Simulation summary

crystal; space group; system; theory; result; experimental value
Ni2ScTi; P4/mmm, tetragonal; spin-orbit: if heavy; isotropic Eliashberg theory in r²SCAN; isotropic Eliashberg Tc 3.9 K; -
Mo3Si3Tc2; I4/m, tetragonal; -; isotropic Eliashberg theory in PBEsol; isotropic Eliashberg Tc 14.6 K; -
N2S2ScZr2; R-3m, rhombohedral; spin-orbit: if heavy; isotropic Eliashberg theory in r²SCAN; isotropic Eliashberg Tc 0.0 K; -
GeRhTc8; Amm2, orthorhombic; -; isotropic Eliashberg theory in r²SCAN; isotropic Eliashberg Tc 6.5 K; -
GaPt7; Fm-3m, cubic; -; isotropic Eliashberg theory in r²SCAN; isotropic Eliashberg Tc 1.5 K; -
RuTcY; Cmcm, orthorhombic; -; isotropic Eliashberg theory in r²SCAN; isotropic Eliashberg Tc 2.2 K; -
Al7Li; Fm-3m, cubic; -; isotropic Eliashberg theory in PBEsol; isotropic Eliashberg Tc 0.6 K; -
B2ReV; I4_1md, tetragonal; spin-orbit: if heavy; Eliashberg theory (on r²SCAN's linear response, with PBEsol's spin-orbit correction); "isotropic Eliashberg Tc 1.0 K; Tc (anisotropic Eliashberg, r2SCAN, any SOC correction included) 1.2 K; λ 0.45; logarithmic moment ω_log of the Eliashberg spectral function at the r2SCAN level, after any spin-orbit correction 26.0 meV; r2SCAN electronic specific heat coefficient γ, including any spin-orbit correction 4.96 mJ/(mol K²); r2SCAN London penetration depth λL in the clean limit, including any SOC correction 49 nm"; -
Er4Pt3Ga; Pmm2; -; isotropic Eliashberg theory in r²SCAN; isotropic Eliashberg Tc 0.3 K; -
O5Sc6; C2/m, monoclinic; -; isotropic Eliashberg theory in PBEsol; isotropic Eliashberg Tc 2.3 K; -
NiTc9; Amm2, orthorhombic; spin-orbit: if heavy; isotropic Eliashberg theory in r²SCAN; isotropic Eliashberg Tc 12.9 K; -
rock-salt TiN; Fm-3m; -; isotropic Eliashberg theory in r²SCAN; isotropic Eliashberg Tc 11.6 K; superconducting temperature 5.6 K (rock-salt (B1))
NaC6; R3m; spin-orbit: if heavy; isotropic Eliashberg theory in r²SCAN; isotropic Eliashberg Tc 32.2 K; -
AlB2-type B2Mg; -; spin-orbit: if heavy; isotropic Eliashberg theory in r²SCAN; isotropic Eliashberg Tc 15.3 K; superconducting temperature 39 K (maximum Tc)
CuH9Li3Pd2; P-3m1, trigonal; spin-orbit: if heavy; isotropic Eliashberg theory in r²SCAN; isotropic Eliashberg Tc 9.4 K; -
N4TiZr3; I4/mmm, tetragonal; spin-orbit: if heavy; isotropic Eliashberg theory in r²SCAN; isotropic Eliashberg Tc 17.0 K; -